DFT results

compound, space group, functional, theoretical direct band gap [eV]
monoclinic Fe2Mo2O7(SeO3)2·H2O, "C2/c, #15", hybrid DFT (HSE06), 3.56